According to LDA+SOC, ScAlIn (F4̄3m) has a DOS within ~0.2 eV of E_F of 0.714 states/eV per atom and an average Fermi velocity of 3.955 10⁵ m/s.

According to DFT-HSE06, VRhSb (F4̄3m) (at 5 GPa) has an average volume per atom of 18 A^3/atom.

According to SevenNet-l3i5 (machine-learned potential), Ni₅GeAs (P4/mmm) has a formation energy of -0.3 eV/atom.

At the r2SCAN+rVV10 level, ScCo2Sn (Fm-3m) shows a total magnetic moment per atom of 0.3 μB/atom. As measured, ScCo2Sn (Fm-3m) has a saturation moment per atom of 0.255 μB (at 4.2 or 5 K).

At the DFT (LDA) level, ScHfRuFe (F4̄3m) shows a DOS within ~0.2 eV of E_F of 0.926 states/eV per atom and an average Fermi velocity of 3.579 10⁵ m/s.

According to DFT-PBEsol, ZnGePAs (R3m) (at 4 GPa) has a DOS within ~0.2 eV of E_F of 0.074 states/eV per atom.

According to DFT-PBEsol, Nb10ReNi (I4/mmm) has a bulk modulus of 201 GPa.

According to DFT-HSE06, Ge₄RuP₄ (P1) (+3% biaxial strain in (001), no Poisson relaxation) has a calculated electronic band gap of 1.7 eV.